Relaxed structures from a DFT study of interstitial H in amorphous In-Si-Zn oxide (In:Si:Zn = 3:1:2)

They can include metastable forms and reference structures, such as a clean host or a free molecule. Learned potentials proposed many of the starting structures, and made any amorphous part.

A periodic cell (HIn30O85Si10Zn20, charge +1), relaxed in r2SCAN:
146
Lattice="12.2316 0 0 0 12.2316 0 0 0 12.2316" pbc="T T T"
Zn 10.978 1.423 0.214
O 5.6 3.41 0.192
Zn 3.833 4.507 0.3
O 10.576 3.376 0.364
Si 11.631 4.567 0.382
O 7.894 5.13 0.405
Zn 8.59 6.93 0.394
O 3.868 8.964 0.442
O 11.649 11.685 0.369
Zn 8.068 0.582 0.583
O 4.865 6.277 0.59
O 2.979 2.721 0.746
O 10.847 9.132 0.713
O 1.155 7.404 0.767
O 0.772 1.507 1.044
O 10.962 5.9 1.026
In 4.877 1.579 1.058
O 0.787 4.181 1.13
H 6.468 8.989 1.265
O 6.403 0.166 1.406
O 9.552 1.24 1.623
Si 1.584 2.847 1.575
O 3.683 11.756 1.682
In 6.372 4.781 1.763
Zn 9.226 3.182 1.859
Zn 0.617 11.853 1.931
O 6.107 9.241 2.154
Si 1.087 7.832 2.324
O 8.999 7.446 2.361
In 3.82 9.72 2.447
O 4.216 4.598 2.461
O 1.637 9.362 2.542
In 4.239 6.65 2.569
O 7.498 3.353 2.741
O 8.785 10.664 2.717
In 10.265 9.202 2.865
O 2.067 6.776 3.092
O 11.862 7.678 3.064
O 11.514 10.936 3.116
In 6.823 11.114 3.092
O 1.831 2.916 3.152
In 10.367 6.09 3.239
O 4.702 1.902 3.277
O 10.35 4.01 3.327
O 6.344 6.265 3.349
Zn 7.339 7.961 3.265
In 9.883 0.091 3.404
O 1.539 0.101 3.732
In 3.571 0.247 3.763
O 4.122 8.175 3.908
O 4.929 10.918 4.049
O 11.155 1.625 4.094
O 7.824 0.547 4.226
In 6.595 2.293 4.229
In 3.503 3.752 4.207
Zn 0.822 10.483 4.242
Zn 0.838 1.872 4.491
Si 10.662 3.084 4.661
O 7.037 9.173 4.739
O 9.923 8.934 4.921
Zn 6.39 5.593 5.131
In 2.109 7.575 5.059
O 2.466 9.656 5.137
O 5.382 3.875 5.199
O 9.855 6.05 5.284
O 3.2 5.655 5.401
In 5.113 9.218 5.448
O 11.973 3.605 5.461
O 2.408 2.569 5.641
O 9.298 2.854 5.566
Zn 8.497 9.956 5.748
O 9.976 11.735 5.725
O 3.703 0.297 6.022
O 0.227 10.662 6.122
In 8.44 0.832 6.332
O 6.493 1.726 6.34
O 5.374 6.995 6.301
O 0.517 7.302 6.32
In 10.679 7.654 6.349
Zn 9.108 4.664 6.421
Si 3.98 6.192 6.717
Zn 5.543 12.219 6.745
Si 2.899 1.539 6.761
Si 11.028 11.01 6.751
O 7.281 11.145 6.819
O 7.22 4.994 6.887
In 2.333 10.738 6.853
O 4.473 10.138 7.224
O 1.584 0.65 7.271
In 5.671 3.441 7.318
Zn 0.074 4.113 7.29
O 3.025 7.349 7.362
O 10.251 9.74 7.411
O 3.777 2.219 7.912
O 10.444 4.483 7.891
O 4.389 5.121 7.861
O 11.351 12.022 8.015
O 12.023 2.332 8.185
In 6.712 6.659 8.167
O 8.668 7.278 8.194
O 8.83 1.27 8.344
Si 0.323 0.847 8.38
In 1.064 7.373 8.406
O 11.196 7.384 8.494
O 1.954 9.593 8.536
Zn 3.909 8.714 8.597
O 5.662 0.169 8.729
In 6.381 10.426 8.733
O 1.133 5.105 8.764
O 5.895 8.416 8.886
In 10.126 2.765 9.184
Zn 7.096 1.388 9.312
In 9.852 5.879 9.325
In 9.743 8.831 9.262
O 5.989 3.001 9.374
Zn 4.535 1.562 9.607
O 8.325 10.339 9.612
O 1.037 0.206 9.673
Zn 4.085 5.674 9.739
O 8.827 4.193 9.985
In 9.403 12.112 10
O 6.043 5.905 10.089
O 3.666 7.58 10.2
In 0.917 10.338 10.2
Si 1.318 4.458 10.283
O 10.797 1.296 10.499
O 1.321 2.877 10.456
O 0.842 8.162 10.472
O 11.008 10.231 10.515
In 6.99 4.17 10.946
O 2.707 5.054 10.939
O 9.776 7.304 10.917
O 5.717 10.24 10.875
O 7.91 1.067 10.983
O 12.162 5.075 11.09
O 4.039 0.881 11.312
In 5.473 7.806 11.31
In 1.887 1.108 11.407
Zn 7.566 10.051 11.533
Zn 2.48 7.942 11.688
O 2.05 11.161 11.698
In 11.631 7.448 11.862
In 4.117 11.001 11.913
Si 10.658 10.519 12.143
O 9.125 11.068 12.091
O 7.265 8.292 12.194

A periodic cell (HIn30O85Si10Zn20, charge +1), relaxed in HSE06:
146
Lattice="12.2316 0 0 0 12.2316 0 0 0 12.2316" pbc="T T T"
Zn 10.989 1.419 0.21
O 5.602 3.44 0.178
Zn 3.822 4.526 0.307
O 11.657 11.675 0.345
O 10.586 3.371 0.408
Si 11.641 4.558 0.402
O 7.831 5.202 0.361
Zn 8.585 6.972 0.396
O 3.896 8.979 0.449
Zn 8.109 0.601 0.529
O 4.833 6.29 0.62
O 10.859 9.133 0.717
O 2.996 2.724 0.751
O 1.166 7.411 0.773
O 0.8 1.493 1.016
In 4.883 1.62 1.04
O 10.987 5.895 1.044
O 0.8 4.165 1.136
O 6.421 0.238 1.349
H 6.523 9.025 1.315
O 9.562 1.211 1.633
Si 1.597 2.831 1.566
In 6.375 4.794 1.75
O 3.752 11.71 1.696
Zn 9.255 3.144 1.923
Zn 0.628 11.825 1.904
O 6.17 9.294 2.2
Si 1.098 7.852 2.323
O 9.017 7.455 2.377
In 3.849 9.701 2.448
O 4.21 4.59 2.48
O 1.65 9.38 2.515
In 4.237 6.629 2.606
O 7.49 3.364 2.724
In 10.27 9.21 2.865
O 8.746 10.642 2.898
In 6.804 11.241 3.005
O 1.835 2.896 3.142
O 2.077 6.807 3.102
O 11.876 7.69 3.061
O 11.502 10.95 3.091
O 4.714 1.876 3.265
In 10.385 6.104 3.251
O 6.331 6.252 3.332
Zn 7.348 7.956 3.301
In 9.886 0.091 3.428
O 10.352 4.028 3.357
O 1.569 0.084 3.695
In 3.598 0.217 3.757
O 4.146 8.19 3.901
O 11.148 1.636 4.105
O 5.007 10.922 4.074
O 7.816 0.607 4.203
In 6.582 2.333 4.226
In 3.487 3.737 4.21
Zn 0.811 10.49 4.229
Zn 0.84 1.846 4.468
Si 10.669 3.095 4.684
O 9.993 8.965 4.921
O 7.067 8.858 4.967
Zn 6.339 5.624 5.138
In 2.097 7.566 5.069
O 2.427 9.63 5.125
O 5.356 3.879 5.197
O 9.886 6.068 5.29
O 3.147 5.646 5.415
O 11.977 3.611 5.477
In 5.143 9.202 5.458
O 2.402 2.546 5.632
O 9.305 2.87 5.578
Zn 8.485 9.938 5.683
O 9.963 11.747 5.732
O 3.687 0.284 5.997
O 0.221 10.702 6.107
In 8.42 0.835 6.314
O 6.493 1.752 6.328
O 5.307 6.942 6.33
O 0.521 7.32 6.334
In 10.703 7.671 6.339
Zn 9.102 4.689 6.423
Zn 5.535 0 6.718
Si 3.922 6.151 6.745
Si 11.019 11.011 6.743
Si 2.896 1.519 6.75
In 2.318 10.708 6.838
O 7.267 11.156 6.767
O 7.202 5.01 6.885
O 4.429 10.132 7.185
O 1.591 0.638 7.287
In 5.663 3.452 7.314
Zn 0.056 4.107 7.312
O 2.992 7.309 7.415
O 10.273 9.735 7.416
O 3.789 2.189 7.889
O 10.423 4.477 7.914
O 4.32 5.062 7.868
O 11.344 12.022 8.009
In 6.699 6.694 8.138
O 12.016 2.321 8.198
O 8.839 1.26 8.317
O 8.652 7.258 8.255
Si 0.318 0.839 8.376
In 1.04 7.374 8.419
O 11.18 7.368 8.484
O 1.927 9.595 8.53
Zn 3.911 8.716 8.585
O 5.675 0.164 8.7
In 6.4 10.44 8.702
O 1.112 5.111 8.786
O 5.895 8.457 8.8
In 10.106 2.756 9.17
Zn 7.111 1.402 9.277
In 9.834 5.869 9.345
In 9.752 8.814 9.254
O 6.001 3.005 9.363
Zn 4.554 1.546 9.592
O 8.34 10.325 9.588
O 1.001 0.203 9.683
Zn 4.062 5.707 9.725
O 8.823 4.177 10.006
In 9.421 12.088 9.962
O 6.022 5.943 10.058
O 3.695 7.613 10.222
In 0.915 10.338 10.196
Si 1.317 4.458 10.295
O 10.75 1.305 10.502
O 1.353 2.879 10.454
O 0.837 8.168 10.48
O 11.006 10.224 10.51
O 5.702 10.247 10.841
O 7.885 0.94 10.924
In 6.964 4.23 10.916
O 2.701 5.069 10.941
O 9.803 7.302 10.925
O 12.163 5.052 11.111
O 4.041 0.888 11.313
In 1.899 1.104 11.382
In 5.459 7.806 11.362
Zn 7.55 10.067 11.491
Zn 2.487 7.959 11.696
O 2.078 11.164 11.662
In 11.642 7.443 11.88
In 4.132 11.006 11.908
Si 10.66 10.51 12.135
O 9.125 11.034 12.118
O 7.243 8.325 12.209

A periodic cell (HIn30O85Si10Zn20, charge +1), relaxed in r2SCAN:
146
Lattice="12.2316 0 0 0 12.2316 0 0 0 12.2316" pbc="T T T"
O 5.545 3.471 0.14
O 8.93 10.696 0.073
In 4.029 10.869 0.13
Zn 10.953 1.377 0.177
O 11.439 11.656 0.195
Zn 7.992 0.346 0.284
O 10.585 3.315 0.317
Zn 3.762 4.578 0.343
Zn 8.776 6.72 0.331
Si 11.628 4.513 0.357
O 7.979 4.933 0.437
O 5.022 6.276 0.466
O 10.997 9.081 0.625
Zn 7.347 9.592 0.551
O 1.194 7.248 0.694
O 2.948 2.725 0.758
O 10.907 5.855 0.927
O 0.747 1.463 1.012
In 4.869 1.694 1.047
O 3.749 8.802 1.019
O 0.744 4.142 1.182
O 6.287 0.168 1.254
Zn 0.721 11.115 1.347
O 9.314 1.227 1.386
Si 1.539 2.788 1.602
Zn 9.06 3.259 1.652
In 6.317 4.846 1.74
O 3.407 11.71 1.957
Si 1.068 7.819 2.207
O 6.412 9.414 2.19
O 9.065 7.478 2.285
O 1.368 9.43 2.272
O 4.119 4.83 2.409
In 4.344 6.979 2.354
O 7.419 3.403 2.713
In 10.395 9.19 2.756
O 11.528 11.048 2.844
In 3.462 9.811 2.949
O 2.195 6.999 3.029
O 11.881 7.553 2.951
In 6.76 11.317 3.024
In 9.882 0.18 3.134
O 4.722 1.982 3.228
O 1.853 2.881 3.175
O 10.289 4.009 3.231
In 10.355 6.077 3.197
Zn 7.391 8.018 3.187
O 8.786 10.615 3.158
O 6.335 6.343 3.284
In 3.589 0.41 3.921
O 11.071 1.624 4.005
O 7.828 0.689 4.094
O 4.236 8.191 4.081
In 3.477 3.904 4.173
Zn 0.598 10.823 4.216
O 5.015 11.016 4.193
O 1.622 0.248 4.326
In 6.566 2.408 4.267
Zn 0.822 1.969 4.62
Si 10.601 3.086 4.558
O 10.338 9.007 4.818
O 2.268 9.764 4.808
In 2.187 7.636 5.024
O 7.332 8.671 5.034
Zn 6.346 5.702 5.101
O 5.351 3.954 5.191
Zn 8.721 10.018 5.186
O 9.927 6.066 5.253
O 11.938 3.529 5.405
O 9.245 2.912 5.485
O 3.157 5.722 5.455
In 5.444 9.192 5.491
O 2.503 2.718 5.768
O 9.981 11.684 5.806
O 3.758 0.387 6.139
O 0.293 10.806 6.133
In 8.476 0.915 6.16
O 0.632 7.353 6.296
In 10.792 7.663 6.299
O 6.479 1.716 6.365
Zn 9.056 4.733 6.364
O 5.351 6.988 6.405
O 7.329 11.176 6.468
In 2.379 10.795 6.656
Si 3.941 6.192 6.792
Si 11.083 10.981 6.782
Si 2.947 1.632 6.863
O 7.192 5.04 6.864
Zn 5.509 12.019 6.859
O 4.403 10.105 7.017
In 5.678 3.465 7.34
Zn 0.071 4.068 7.259
H 7.695 10.796 7.299
O 1.653 0.73 7.418
O 10.549 9.611 7.433
O 3.067 7.362 7.518
O 10.42 4.421 7.796
O 4.312 5.061 7.882
O 3.845 2.239 8.044
In 6.71 6.828 8.117
O 11.377 12.009 8.077
O 8.832 1.261 8.202
O 12.006 2.321 8.237
O 8.694 7.205 8.152
Si 0.361 0.857 8.447
O 11.241 7.26 8.431
In 1.094 7.372 8.383
O 2.031 9.753 8.475
Zn 3.968 8.883 8.596
O 1.143 5.066 8.732
O 5.628 0.009 8.791
O 8.424 10.365 8.933
O 5.941 8.642 9.013
In 10.074 2.749 9.099
Zn 7.139 1.34 9.161
In 9.883 5.805 9.249
In 9.71 8.735 9.197
O 6.071 2.907 9.416
In 9.551 11.957 9.649
Zn 4.577 1.468 9.69
Zn 4.037 5.763 9.714
In 6.537 10.617 9.737
O 0.932 0.209 9.821
O 6.034 5.899 9.943
O 8.804 4.163 9.954
Si 1.355 4.428 10.247
In 0.914 10.328 10.151
O 3.733 7.698 10.284
O 1.44 2.847 10.399
O 0.915 8.206 10.419
O 10.853 10.187 10.43
O 10.518 1.299 10.497
O 7.664 0.204 10.639
O 9.91 7.202 10.819
In 6.956 4.232 10.901
O 2.701 5.1 10.933
O 12.2 4.997 11.073
In 5.655 7.725 11.191
O 4.025 0.727 11.407
In 1.92 1.122 11.468
O 5.665 10.006 11.497
In 11.724 7.362 11.747
Zn 2.596 7.929 11.788
O 7.569 7.997 11.792
O 1.939 11.037 11.873
Si 10.497 10.407 12.064

A periodic cell (HIn30O85Si10Zn20, charge +1), relaxed in HSE06:
146
Lattice="12.2316 0 0 0 12.2316 0 0 0 12.2316" pbc="T T T"
O 5.554 3.464 0.146
O 8.934 10.691 0.072
In 4.02 10.857 0.124
Zn 10.948 1.388 0.172
O 11.432 11.658 0.194
Zn 7.997 0.341 0.275
O 10.591 3.328 0.333
Zn 3.773 4.574 0.342
Zn 8.782 6.71 0.334
Si 11.634 4.521 0.353
O 7.956 4.934 0.434
O 5.013 6.273 0.475
Zn 7.344 9.588 0.541
O 11 9.09 0.623
O 1.181 7.282 0.687
O 2.963 2.732 0.766
O 10.917 5.867 0.911
O 0.761 1.485 0.988
In 4.871 1.69 1.045
O 3.749 8.801 1.04
O 0.753 4.155 1.172
O 6.307 0.199 1.268
Zn 0.698 11.079 1.333
O 9.316 1.23 1.387
Si 1.548 2.803 1.591
Zn 9.059 3.259 1.668
In 6.314 4.846 1.745
O 3.448 11.688 1.953
Si 1.062 7.829 2.207
O 6.435 9.433 2.193
O 9.081 7.477 2.301
O 1.369 9.434 2.285
O 4.127 4.836 2.427
In 4.343 6.974 2.355
O 7.411 3.42 2.731
In 10.388 9.197 2.759
O 11.517 11.042 2.848
O 11.879 7.559 2.949
In 3.459 9.809 2.949
O 2.188 7.006 3.023
In 6.763 11.326 3.017
In 9.882 0.183 3.121
O 4.72 1.965 3.226
O 1.848 2.909 3.163
O 10.289 4.024 3.244
In 10.365 6.085 3.207
Zn 7.391 8.022 3.188
O 8.791 10.631 3.166
O 6.327 6.349 3.277
In 3.6 0.395 3.918
O 11.055 1.627 3.994
O 7.822 0.695 4.096
O 4.231 8.192 4.069
In 3.479 3.9 4.171
Zn 0.601 10.838 4.221
O 5.024 11.019 4.186
O 1.633 0.256 4.267
In 6.557 2.402 4.26
Zn 0.824 1.969 4.588
Si 10.597 3.085 4.558
O 10.341 9.015 4.817
O 2.274 9.758 4.815
In 2.196 7.635 5.01
O 7.325 8.684 5.033
Zn 6.311 5.701 5.1
O 5.343 3.946 5.185
Zn 8.724 10.027 5.189
O 9.961 6.077 5.259
O 11.934 3.513 5.406
O 9.249 2.917 5.487
O 3.152 5.735 5.468
In 5.441 9.19 5.466
O 2.522 2.697 5.744
O 9.986 11.693 5.827
O 3.73 0.356 6.146
O 0.309 10.837 6.14
In 8.475 0.922 6.154
O 0.662 7.381 6.301
In 10.833 7.678 6.272
O 6.482 1.727 6.355
Zn 9.055 4.747 6.357
O 5.33 6.991 6.422
O 7.344 11.195 6.479
In 2.395 10.782 6.66
Si 3.929 6.189 6.811
Si 11.096 10.993 6.788
Si 2.943 1.624 6.855
O 7.182 5.05 6.859
Zn 5.503 12 6.864
O 4.419 10.085 6.989
In 5.682 3.463 7.333
Zn 0.029 4.034 7.269
H 7.707 10.817 7.306
O 1.639 0.765 7.428
O 10.581 9.613 7.432
O 3.055 7.326 7.582
O 10.391 4.412 7.816
O 4.316 5.046 7.878
O 3.86 2.225 8.021
In 6.69 6.83 8.121
O 11.38 12.013 8.086
O 8.829 1.26 8.196
O 8.659 7.21 8.197
O 11.979 2.32 8.276
O 11.218 7.235 8.387
In 1.068 7.284 8.389
Si 0.357 0.864 8.463
O 2.102 9.832 8.504
Zn 3.963 8.888 8.605
O 1.134 5.047 8.738
O 5.63 12.218 8.797
O 8.434 10.357 8.939
O 5.933 8.639 9.029
In 10.044 2.746 9.112
Zn 7.135 1.32 9.153
In 9.848 5.81 9.244
In 9.726 8.735 9.175
O 6.08 2.898 9.408
In 9.549 11.955 9.64
Zn 4.577 1.455 9.68
Zn 4.029 5.772 9.708
In 6.547 10.604 9.739
O 0.923 0.209 9.832
O 6.028 5.893 9.94
O 8.797 4.168 9.97
In 0.929 10.324 10.138
Si 1.359 4.413 10.252
O 3.746 7.699 10.313
O 1.469 2.838 10.391
O 0.896 8.198 10.374
O 10.858 10.187 10.429
O 10.481 1.298 10.501
O 7.668 0.184 10.628
O 9.927 7.213 10.798
In 6.945 4.233 10.899
O 2.7 5.092 10.926
O 12.207 4.981 11.069
In 5.661 7.712 11.192
O 4.011 0.726 11.412
In 1.921 1.118 11.466
O 5.657 10.013 11.491
In 11.722 7.379 11.739
Zn 2.608 7.924 11.803
O 7.555 7.978 11.812
O 1.94 11.012 11.865
Si 10.497 10.409 12.056

A periodic cell (HIn30O85Si10Zn20, charge +1), relaxed in r2SCAN:
146
Lattice="12.2316 0 0 0 12.2316 0 0 0 12.2316" pbc="T T T"
Zn 11.021 1.388 0.243
O 5.585 3.404 0.187
Zn 3.812 4.507 0.323
O 11.589 11.634 0.291
O 10.585 3.357 0.354
Si 11.642 4.545 0.404
O 7.89 5.128 0.393
Zn 8.578 6.932 0.371
O 3.869 8.943 0.475
Zn 8.021 0.569 0.562
O 4.868 6.269 0.605
O 1.148 7.328 0.717
O 10.858 9.099 0.661
O 2.968 2.713 0.763
O 0.756 1.483 1.016
O 10.957 5.884 1.024
In 4.86 1.595 1.077
O 0.779 4.157 1.187
H 6.481 8.996 1.274
O 6.335 0.109 1.366
Zn 0.845 11.067 1.433
O 9.519 1.225 1.574
Si 1.561 2.793 1.6
Zn 9.222 3.169 1.831
In 6.369 4.776 1.753
O 3.522 11.704 1.757
O 6.134 9.253 2.168
O 9.016 7.454 2.336
Si 1.092 7.831 2.251
O 1.627 9.392 2.32
O 4.211 4.596 2.475
In 3.858 9.708 2.509
In 4.266 6.65 2.595
O 7.491 3.335 2.712
O 8.832 10.671 2.712
In 10.299 9.197 2.838
O 11.89 7.676 3.025
O 11.621 10.912 2.962
O 2.112 6.861 3.062
In 6.865 11.13 3.104
O 1.851 2.834 3.175
In 10.372 6.089 3.213
In 9.982 0.083 3.311
O 4.718 1.877 3.278
O 10.34 4.014 3.307
O 6.367 6.259 3.348
Zn 7.367 7.954 3.255
In 3.558 0.248 3.824
O 4.166 8.181 3.948
O 11.147 1.633 4.053
O 4.969 10.931 4.069
O 7.851 0.556 4.196
In 6.61 2.295 4.231
In 3.503 3.735 4.218
O 1.614 0.149 4.295
Zn 0.737 10.641 4.281
Zn 0.834 1.897 4.594
Si 10.655 3.078 4.631
O 7.114 9.163 4.735
O 9.991 8.953 4.896
O 2.376 9.68 5.009
Zn 6.402 5.581 5.131
In 2.103 7.603 5.052
O 5.389 3.869 5.198
O 9.854 6.053 5.261
O 11.973 3.574 5.449
O 3.217 5.683 5.365
O 9.296 2.864 5.545
In 5.21 9.217 5.463
O 2.446 2.663 5.745
O 10.035 11.761 5.71
Zn 8.554 9.961 5.762
O 3.781 0.358 6.089
O 0.199 10.553 6.187
In 8.482 0.841 6.293
O 6.548 1.757 6.349
O 5.392 6.999 6.291
O 0.522 7.239 6.303
In 10.701 7.652 6.316
Zn 9.109 4.665 6.409
Zn 5.594 0.026 6.737
Si 3.983 6.211 6.692
Si 2.931 1.573 6.812
In 2.34 10.762 6.76
Si 11.019 11.004 6.779
O 7.279 11.149 6.795
O 7.223 4.987 6.889
O 4.447 10.117 7.179
O 1.628 0.654 7.321
In 5.662 3.442 7.328
Zn 0.087 4.092 7.283
O 3.023 7.366 7.333
O 10.14 9.777 7.398
O 4.391 5.145 7.845
O 10.455 4.469 7.875
O 3.792 2.247 7.985
O 11.388 11.998 8.046
O 12.034 2.314 8.191
In 6.686 6.652 8.164
O 8.642 7.262 8.181
O 8.853 1.258 8.323
Si 0.353 0.837 8.407
In 1.057 7.373 8.382
O 11.178 7.408 8.457
O 1.962 9.634 8.5
Zn 3.883 8.733 8.586
O 5.672 0.174 8.731
In 6.349 10.43 8.715
O 1.125 5.118 8.768
O 5.875 8.421 8.863
In 10.14 2.753 9.191
In 9.684 8.82 9.235
Zn 7.116 1.404 9.269
In 9.837 5.87 9.287
O 5.995 2.999 9.388
Zn 4.549 1.534 9.649
O 8.277 10.339 9.604
O 1.051 0.196 9.72
Zn 4.076 5.673 9.728
O 8.825 4.183 9.967
In 9.382 12.107 9.991
O 6.031 5.906 10.09
O 3.656 7.583 10.19
In 0.884 10.329 10.16
Si 1.324 4.464 10.284
O 1.33 2.883 10.431
O 0.839 8.164 10.443
O 10.785 1.279 10.508
O 10.955 10.194 10.455
In 6.989 4.167 10.939
O 2.713 5.056 10.943
O 9.76 7.279 10.889
O 5.637 10.228 10.865
O 7.879 1.05 10.963
O 12.182 5.07 11.116
O 3.983 0.825 11.34
In 5.453 7.798 11.316
In 1.854 1.135 11.439
Zn 7.489 10.061 11.505
Zn 2.48 7.925 11.68
In 11.624 7.396 11.81
O 1.933 11.078 11.818
In 4.069 10.976 11.975
Si 10.592 10.47 12.079
O 9.069 11.024 12.075
O 7.248 8.294 12.185

A periodic cell (HIn30O85Si10Zn20, charge +1), relaxed in HSE06:
146
Lattice="12.2316 0 0 0 12.2316 0 0 0 12.2316" pbc="T T T"
Zn 11.032 1.391 0.239
O 5.59 3.423 0.178
Zn 3.805 4.519 0.325
O 7.818 5.205 0.347
O 11.586 11.625 0.277
O 10.588 3.36 0.396
Si 11.645 4.544 0.417
Zn 8.57 6.976 0.378
Zn 8.083 0.598 0.506
O 3.896 8.962 0.466
O 4.829 6.282 0.628
O 1.154 7.357 0.731
O 10.861 9.102 0.671
O 2.984 2.714 0.762
O 0.775 1.491 0.985
O 10.98 5.884 1.044
In 4.863 1.617 1.058
O 0.795 4.157 1.169
O 6.386 0.205 1.323
H 6.546 9.031 1.32
Zn 0.814 11.058 1.442
O 9.544 1.201 1.596
Si 1.573 2.796 1.581
In 6.37 4.786 1.742
O 3.662 11.682 1.739
Zn 9.258 3.133 1.905
O 6.211 9.31 2.209
Si 1.102 7.86 2.261
O 1.647 9.415 2.323
O 9.029 7.459 2.36
O 4.207 4.588 2.488
In 3.922 9.699 2.478
In 4.254 6.627 2.625
O 7.496 3.364 2.71
In 10.294 9.199 2.85
O 8.801 10.657 2.883
O 11.901 7.694 3.028
O 11.599 10.906 2.966
In 6.855 11.269 3.014
O 2.114 6.889 3.074
O 1.843 2.856 3.154
In 10.391 6.099 3.229
In 9.991 0.077 3.346
O 4.732 1.86 3.266
O 10.358 4.027 3.34
O 6.345 6.249 3.33
Zn 7.373 7.946 3.304
In 3.606 0.217 3.812
O 4.187 8.202 3.917
O 1.64 0.132 4.126
O 11.145 1.638 4.076
O 5.052 10.929 4.082
O 7.843 0.62 4.181
In 6.6 2.34 4.226
In 3.488 3.722 4.214
Zn 0.755 10.637 4.271
Zn 0.846 1.862 4.539
Si 10.671 3.087 4.661
O 10.036 8.971 4.905
O 7.131 8.833 4.981
O 2.366 9.647 5.036
Zn 6.348 5.615 5.137
In 2.083 7.59 5.063
O 5.361 3.876 5.195
O 9.888 6.061 5.27
O 3.157 5.674 5.382
O 11.985 3.578 5.468
In 5.216 9.199 5.467
O 9.31 2.877 5.562
O 2.443 2.614 5.707
Zn 8.531 9.932 5.714
O 10.021 11.77 5.719
O 3.758 0.321 6.062
O 0.204 10.609 6.17
In 8.466 0.847 6.277
O 6.543 1.781 6.335
O 5.317 6.948 6.321
O 0.519 7.275 6.322
In 10.71 7.661 6.316
Zn 9.102 4.684 6.415
Zn 5.589 0.04 6.708
Si 3.92 6.168 6.723
O 7.274 11.161 6.747
Si 2.925 1.54 6.787
In 2.333 10.719 6.78
Si 11.012 11.005 6.769
O 7.202 5.004 6.886
O 4.418 10.102 7.155
O 1.622 0.636 7.313
In 5.653 3.453 7.32
Zn 0.066 4.083 7.307
O 2.985 7.322 7.393
O 10.17 9.765 7.401
O 4.315 5.079 7.85
O 3.796 2.211 7.947
O 10.433 4.462 7.905
O 11.377 11.993 8.045
In 6.676 6.685 8.135
O 12.027 2.3 8.204
O 8.63 7.24 8.237
O 8.862 1.251 8.299
Si 0.347 0.825 8.396
In 1.029 7.368 8.401
O 11.161 7.387 8.457
O 1.945 9.632 8.522
Zn 3.893 8.723 8.581
O 5.687 0.17 8.696
In 6.37 10.441 8.682
O 1.103 5.124 8.788
O 5.882 8.455 8.797
Zn 7.128 1.416 9.238
In 10.122 2.743 9.184
In 9.694 8.803 9.23
In 9.818 5.857 9.316
O 6.001 3 9.372
Zn 4.561 1.517 9.619
O 8.294 10.326 9.581
O 1.035 0.191 9.715
Zn 4.053 5.695 9.714
In 9.405 12.083 9.945
O 8.819 4.164 9.991
O 6.01 5.934 10.056
O 3.684 7.604 10.213
In 0.878 10.329 10.174
Si 1.315 4.468 10.294
O 1.343 2.89 10.432
O 10.748 1.282 10.511
O 0.828 8.167 10.454
O 10.95 10.189 10.457
O 5.622 10.249 10.826
O 7.869 0.937 10.902
In 6.96 4.22 10.911
O 2.7 5.069 10.945
O 9.782 7.28 10.901
O 12.171 5.059 11.127
O 3.974 0.833 11.322
In 1.858 1.138 11.415
In 5.443 7.788 11.361
Zn 7.469 10.082 11.464
Zn 2.485 7.929 11.685
In 11.63 7.397 11.833
O 1.939 11.088 11.812
In 4.066 10.983 11.941
Si 10.586 10.463 12.078
O 9.063 10.992 12.102
O 7.223 8.329 12.195
